{"compound": "Ni3Sn", "space_group": "P63/mmc", "experimental value": "formation enthalpy -97.3 kJ/mol, or -0.252 eV/atom (298 K)", "method": "PET-OMat-S (machine-learned potential)", "formation energy from the elements [eV/atom]": -0.2}
{"compound": "orthorhombic TaW₂MoC₄", "space_group": "Pmm2, #25", "method": "DFT (PBE)", "formation energy from the elements [eV/atom]": -0.2}
{"compound": "TaNbW2", "space_group": "P4/mmm", "method": "DFT (PBE)", "formation energy from the elements [eV/atom]": -0.1}
{"compound": "antiperovskite Ti₃InC", "space_group": "Pm3̄m, #221", "method": "DFT (LDA)", "formation energy from the elements [eV/atom]": -0.7}
{"compound": "trigonal TiHfCP", "space_group": "P3m1, #156", "method": "DFT (r2SCAN)", "formation energy from the elements [eV/atom]": -0.9}
{"compound": "cubic W₃Ni", "space_group": "Pm3̄m, #221", "method": "SCAN", "formation energy from the elements [eV/atom]": 0.2}
{"compound": "AuAgIn", "space_group": "F-43m", "method": "PET-MAD-S 1.6 (machine-learned potential)", "formation energy from the elements [eV/atom]": -0.1}
{"compound": "trigonal InBPSb", "space_group": "P3m1, #156", "method": "PET-OMAD-S (machine-learned potential)", "formation energy from the elements [eV/atom]": 0.1}
{"compound": "HfNbC2", "space_group": "P4/mmm", "system": "1 + 1 superlattice", "method": "DFT (r2SCAN)", "formation energy from the elements [eV/atom]": -0.9}
{"compound": "trigonal Nb₄Ru₂CN", "space_group": "P3̄m1, #164", "method": "DFT (r2SCAN)", "formation energy from the elements [eV/atom]": -0.5}
{"compound": "WNbCSi", "space_group": "P3m1", "method": "PET-MAD-S 1.6 (machine-learned potential)", "formation energy from the elements [eV/atom]": -0.3}
{"compound": "trigonal WVC₂", "space_group": "P3̄m1, #164", "method": "revPBE", "formation energy from the elements [eV/atom]": -0.1}
{"compound": "ZrTaNb2N4", "space_group": "P-6m2", "method": "rev-vdW-DF2", "remark": "doubtful: it includes the strain energy of another functional's geometry", "formation energy from the elements [eV/atom]": -1.5}
{"compound": "trigonal ScGaAlN₃", "space_group": "P3m1, #156", "method": "PW91", "remark": "doubtful: it includes the strain energy of another functional's geometry", "formation energy from the elements [eV/atom]": -1.0}
{"compound": "AlB3N4", "space_group": "P-43m", "method": "PET-OMAD-S (machine-learned potential)", "formation energy from the elements [eV/atom]": -1.1}
{"compound": "tetragonal TiMoN", "space_group": "I4₁md, #109", "method": "MACE-MPA-0 (machine-learned potential)", "formation energy from the elements [eV/atom]": -0.9}
{"compound": "Ca3Tl2Cd", "space_group": "P-3m1", "method": "optB88-vdW", "formation energy from the elements [eV/atom]": -0.5}
{"compound": "ZrPd2Si2", "space_group": "I4/mmm", "method": "DFT (r2SCAN)", "remark": "doubtful: it includes the strain energy of another functional's geometry", "formation energy from the elements [eV/atom]": -0.8}
{"compound": "CuAl2-type CuIn₂", "method": "DFT (LDA)", "formation energy from the elements [eV/atom]": 0.0}
{"compound": "Hf3MoAl2N2", "space_group": "P3m1", "method": "WC", "remark": "doubtful: it includes the strain energy of another functional's geometry", "formation energy from the elements [eV/atom]": -0.9}
{"compound": "hexagonal YAuGe", "space_group": "P6₃mc, #186", "method": "r²SCAN+D3(BJ)-ATM+SOC", "formation energy from the elements [eV/atom]": -1.0}
{"compound": "cubic barium aluminum tantalate", "space_group": "Fm3̄m, #225", "method": "DFT (LDA)", "formation energy from the elements [eV/atom]": -3.6}
{"compound": "HfPtSi", "space_group": "F-43m", "method": "AM05+SOC", "formation energy from the elements [eV/atom]": -1.0}
{"compound": "trigonal Ti₂RuAl", "space_group": "P3m1, #156", "method": "PET-MAD-S 1.6 (machine-learned potential)", "formation energy from the elements [eV/atom]": -0.2}